{"compound": "Y3Fe2Ga3O12 garnet", "method": "r²SCAN+U", "G-modulus [GPa]": 85, "Young's modulus of elasticity [GPa]": 220}
{"compound": "AlHF2", "space_group": "C2/c", "method": "r²SCAN+rVV10", "ΔE_f [eV atom⁻¹]": -2.60}
{"compound": "monoclinic Au2AsP2", "space_group": "C2/m", "method": "r2SCAN", "average volume per atom [A^3/atom]": 20.1}
{"compound": "C15 CaPt2", "method": "RPBE", "E_ads(O) from RPBE [eV]": -0.54, "energy of adsorption of OH (GGA-RPBE) [eV]": -1.12, "RPBE adsorption energy of O relative to that of OH [eV]": 0.59}
{"compound": "LiRh2Si2", "space_group": "P4/mbm", "method": "PBEsol", "average volume per atom [A^3/atom]": 13.3}
{"compound": "monoclinic TiNb2 (100) surface", "space_group": "C2/m", "method": "r2SCAN", "γ_surf [J m⁻²]": 2.01}
{"compound": "NbCoSn half-Heusler", "lab value": "density 8.51 g/cm³ (half-Heusler, polycrystal, 99.86% dense, spark plasma sintered, Archimedes)", "method": "r2SCAN", "volumetric mass density [g cm⁻³]": 8.62, "decomposition energy ΔE_d (compound minus competing phases) [meV per atom]": -157, "cohesive energy of the solid [eV atom⁻¹]": 5.11}
{"compound": "monoclinic Li2Cr2O7", "space_group": "C2/c", "method": "DD-r²SCANH", "calculated bandgap [eV]": 5.28}
{"compound": "trigonal BaCa2I6", "space_group": "P-31m", "method": "r²SCAN+rVV10", "ΔE_f [eV atom⁻¹]": -1.88}
{"compound": "rhombohedral NaHoTe2", "space_group": "R-3m", "method": "r²SCAN+rVV10", "remark": "4f moments left out", "magnetic moment per atom [Bohr magnetons per atom]": 0.00}
{"compound": "monoclinic SrGa2As2 (210) surface", "space_group": "P2/m", "method": "r2SCAN", "γ_surf [J m⁻²]": 0.48}
{"compound": "HfVO4", "space_group": "P2/c", "method": "r²SCAN+U", "volumetric mass density [g cm⁻³]": 7.90, "decomposition energy ΔE_d (compound minus competing phases) [meV per atom]": 10}
{"compound": "huntite-type TbGa3(BO3)4", "system": "start: r²SCAN, carriers: electrons", "method": "G0W0@r²SCAN, with spin-orbit coupling where it matters, at 300 K", "remark": "without spin-orbit coupling", "G0W0 electron density-of-states effective mass [m0]": 0.37}
{"compound": "orthorhombic KPd5As3", "space_group": "Cmcm", "method": "r2SCAN", "average volume per atom [A^3/atom]": 18.8}
{"compound": "monoclinic Hf3Zr2N4", "space_group": "C2/m", "system": "anion: N", "method": "r2SCAN", "hydrolysis reaction energy ΔE for NH3 generation [eV per H₂O]": -2.82}
{"compound": "rhombohedral V6Fe7 (10-11) surface", "space_group": "R-3m", "method": "r2SCAN", "γ_surf [J m⁻²]": 2.55}
{"compound": "Cu3Ta7O19", "space_group": "P63/m", "method": "r²SCAN, without spin-orbit coupling, over all directions", "electron effective mass m* [m0]": 0.75}
{"compound": "Ti3O", "space_group": "P-31c", "method": "r2SCAN", "ΔE_f [eV atom⁻¹]": -1.52}
{"compound": "orthorhombic Mn2CoAl2B2 (010) surface", "space_group": "Cmmm", "system": "slab: large", "method": "r2SCAN", "E_ads(O) from r2SCAN [eV]": 0.503}
{"compound": "rhombohedral HoSbTe3", "space_group": "R-3m", "method": "the study of doping limits (r²SCAN+rVV10, against HSE06's band edges)", "n-type Fermi-level pinning position below the conduction band edge [eV]": 0.55}
{"compound": "monoclinic Ba5SrO6", "space_group": "C2/m", "method": "PBEsol", "average volume per atom [A^3/atom]": 20.0}
{"compound": "trigonal In2HfF6 (0001) surface", "space_group": "P-3m1", "method": "r2SCAN", "valence band maximum below the vacuum level [eV]": 4.39}
{"compound": "AcNi2Ge", "space_group": "Pnma", "method": "r2SCAN", "ΔE_f [eV atom⁻¹]": -0.45}
{"compound": "Dy2B4O9", "space_group": "P-1", "method": "r2SCAN", "ΔE_f [eV atom⁻¹]": -3.12}